First-principles data

Calculations on C₆H₂₄Cl₆N₃Sb [P1̄] with r2SCAN+rVV10 yield an effective mass of holes at 8° to the a-axis of 10 m0.
Calculations on NaY(CN₂)₂ [Pbcn] with DFT (r2SCAN) yield an a-axis hole mass m_h,a of 2.1 m0, a m_h* (∥ b) of 2.4 m0 and a c-axis hole effective mass of 2.8 m0.